Computed values

| formula | space group | system | functional | remark | result | lab value |
|---|---|---|---|---|---|---|
| monoclinic Ag$_{2}$Li$_{7}$Mg$_{5}$Ni$_{4}$ | Cm, #8 | - | SOGGA11 | - | electronic density of states near the Fermi level (within about 0.4 eV) 0.442 states/eV per atom | - |
| trigonal Al$_{4}$Bi$_{3}$In$_{2}$P$_{3}$ | P3m1, #156 | - | r2SCAN | - | enthalpy of formation -0.20 eV per atom | - |
| cubic Ir$_{2}$Np | Fd$\bar{3}$m, #227 | - | HSE06 | - | magnetic moment per atom 1.26 μ_B/atom | - |
| 2H-ScCuO2 | P63/mmc | +1.5% uniaxial strain along [0001] | r2SCAN | - | electron effective mass 1.09 m_e | - |
| monoclinic Al$_{2}$GaS$_{3}$ | C2/m, #12 | - | SevenNet-0+D3(BJ) (machine-learned potential) | - | VRH shear modulus G 13.13 GPa; Young's modulus (Voigt–Reuss–Hill average) 34.88 GPa; Poisson's ratio (Hill) 0.329 | - |
| hexagonal As$_{2}$Mg$_{6}$Mn | P$\bar{6}$2m, #189 | P-62m order with 42% unlike pairs | mBEEF | not the ground state | magnetic moment per atom 0.41 μ_B/atom | - |
| orthorhombic Cl$_{3}$PbTl | Pnma, #62 | on the lattice of TlPbBr3 | PBEsol | doubtful: a control may not isolate what it is meant to, or may not be quite as described | electron effective mass 0.44 m_e | - |
| RbVBr6 | F-43m | - | HSEsol | - | computed energy band gap 1.31 eV | - |
| LaAu7O12 | Im-3 | - | PBEsol | - | volume 12.5 Å^3/atom | - |
| tetragonal Ag$_{7}$Cu | P4/mmm, #123 | - | MS2 | doubtful: it includes the strain energy of another functional's geometry | enthalpy of formation 0.03 eV per atom | - |
| cubic H$_{6}$NaPbRh | F$\bar{4}$3m, #216 | - | BEEF-vdW | - | enthalpy of formation -0.03 eV per atom | - |
| diamond cubic Si | - | - | GFN1-xTB (tight binding) | - | theoretical Vickers hardness (H$_{v}$, empirical model) 7.099 GPa; polycrystalline longitudinal sound velocity 8.316 km/s; S-wave velocity of the polycrystalline material 4.707 km/s; Debye temperature (elastic) 556.4 K | Knoop hardness 1150 kgf/mm² (diamond, 300 K), longitudinal speed of sound 9.04 km/s, transverse speed of sound 5.35 km/s (298 K, isotropic average from elastic moduli), Debye temperature 625 K (diamond type) |
| IrAlCl6 | C2/m | - | optB88-vdW | doubtful | orientationally averaged effective hole mass (harmonic average) 2.758 m_e | - |
| tetragonal HfO$_{2}$ | P4$_{2}$/nmc, #137 | - | HSE06 | - | lattice parameter a 3.556 Å; lattice constant c 5.152 Å; density 10.73 g/cm^3 | HfO2 (phase not stated): density 10.2 g/cm³ |
| tetragonal Hf$_{2}$RuTi | P4/mmm, #123 | -0.75% biaxial strain in the (001) plane | MACE-MPA-0 (machine-learned potential) | - | elastic strain energy 1.430 meV atom⁻¹; avg. in-plane stress (+ = tension) -1.673 GPa | - |
| Pt4NiHg | P4/mmm | on the lattice of Pt4NiZn | LDA | - | electronic density of states near the Fermi level (within about 0.2 eV) 1.092 states/eV per atom; spin polarization near the Fermi level -0.91 %; largest local spin magnetic moment μ$_{spin}$ 0.273 Bohr magnetons | - |